compound & space group & case & theory & remark & result \\
\hline
Nd2O2(O2) & C2/m & electrons & HSE06 & - & thermopower S with 1e+21 carriers/cm³ at 600 K -94 uV/K \\
Cu$_3$FeS$_4$ & I$\bar{4}$2m, tetragonal & - & r2SCAN & - & spin-wave exchange stiffness D 966 meV Å²; exchange stiffness A 8.4 pJ/m \\
FeRh$_3$ & Cmmm, orthorhombic & - & r2SCAN + SOC & - & MAE density 0.56 MJ/m³; magnetic anisotropy energy (MAE) 0.19 meV per magnetic atom \\
CsHgI$_6$La & C2, monoclinic & - & r2SCAN+rVV10 & - & V$_{zz}$ at the Hg nucleus -25.4 ×10²¹ V/m²; EFG asymmetry parameter η at the Hg site 0.22; Hg quadrupolar coupling magnitude 238 MHz; Hg NQR frequency ν$_{NQR}$ (highest line) 120 MHz \\
Ir$_2$NbW & P4/mmm, tetragonal & - & r2SCAN & - & V$_{zz}$ at the W nucleus 2.63 ×10²¹ V/m² \\
Cu2MoO4 & Fddd & O vacancy & HSE06 & - & (+2/+1) defect level above the top of the valence band 0.31 eV; (+2/+1) defect level below the bottom of the conduction band 2.23 eV; (+1/0) defect level above the top of the valence band 0.47 eV; donor ionization energy (+1/0) 2.07 eV \\
Pt2Al & Pnma & - & r2SCAN & - & lowest volume plasmon energy E$_p$ 21.07 eV \\
GeAsSe & Pnna & - & r2SCAN+rVV10 & - & square root of the per-axis mean-square displacement (MSD) of Ge at 0 K 0.043 Å; square root of the per-axis mean-square displacement (MSD) of As at 0 K 0.044 Å; square root of the per-axis mean-square displacement (MSD) of Se at 0 K 0.049 Å \\
monoclinic zirconium dioxide & - & Cl$_{O}$-Sr$_{Zr}$ associate & HSE06 & Cl_O–Sr_Zr(+1) is lower with its parts further apart & (+3/+1) defect level above the top of the valence band 0.82 eV; (+3/+1) defect level below the bottom of the conduction band 4.47 eV; (+1/-1) defect level above the top of the valence band 1.09 eV; (+1/-1) defect level below the bottom of the conduction band 4.20 eV \\
CoLaSi$_2$ & Cmcm, orthorhombic & - & r2SCAN + SOC & - & orbital contribution to the Co magnetic moment with spins oriented along [0.69 1 −0.80] 0.043 μ_B; orbital contribution to the Co magnetic moment with spins oriented along [1 −0.07 −0.56] 0.038 μ_B \\
ZnSnSb$_2$(100) on a HgCdTe$_2$(001) [zincblende (100)] substrate & - & - & r2SCAN+rVV10 & - & work of separation W$_{sep}$ 0.93 J/m^2; interface dipole energy -0.33 eV \\
luzonite-type Ga$_3$InN$_4$ & - & O$_{N}$ center, Δμ from equilibrium with the host's decomposition products & r2SCAN with HSE06 band edges & - & formation energy for E$_F$ in the middle of the band gap -0.18 eV \\
3R-MoSeS & R3m & Se vacancy & HSE06 & - & acceptor ionization energy (0/-1) 0.65 eV; (0/-1) defect level below the bottom of the conduction band 0.72 eV; (-1/-2) defect level above the top of the valence band 1.09 eV; (-1/-2) defect level below the bottom of the conduction band 0.27 eV \\
HgLaSi & Cmcm, orthorhombic & - & r2SCAN & - & EFG asymmetry parameter η at the La site 0.40; V$_{zz}$ at the Hg nucleus -1.56 ×10²¹ V/m²; EFG asymmetry parameter η at the Hg site 0.62 \\
Ca2Ir2Pt & Immm & - & r2SCAN & - & V$_{zz}$ at the Ir nucleus -19.3 ×10²¹ V/m²; EFG asymmetry parameter η at the Ir site 0.12 \\
CrIrO$_6$Sb & P4$_2$nm, tetragonal & Mössbauer hyperfine parameters of 193Ir & r2SCAN & - & Ir quadrupole splitting -4.37 mm/s; V$_{zz}$ at the Ir nucleus -26.3 ×10²¹ V/m²; EFG asymmetry parameter η at the Ir site 0.69 \\